NbSiC2 (space group P3m1, No. 156), Sb(Nb) center (site 1 of 2), 1 in 8 / DFT (PBEsol) / substitution energy: 3.18 eV
AlInSc2N4 (space group Pmm2, No. 25), Cd(Al) center, 1 in 4 / r2SCAN meta-GGA / substitution energy: 3.97 eV
SnSi5C6 (space group P3m1, No. 156), N(C) center (site 6 of 6), 1 in 24 / PET-OMAD-S (machine-learned potential) / substitution energy: -1.15 eV
HfSnS2Se2 (space group Pm), Ti substituting for Hf, 1 in 4 / DFT-LDA (remark: doubtful: it includes the strain energy of another functional's geometry) / substitution energy: 0.70 eV